DFT results

- ordered Mg0.75Cd0.25Se in No. 215, selenium-site arsenic, 1 in 16: r²SCAN substitution energy 3.11 eV
- A15 Mo3Sn in Pm-3n, Na substituting for Sn, 1 in 8: optB88-vdW (remark: doubtful: it includes the strain energy of another functional's geometry) substitution energy 2.09 eV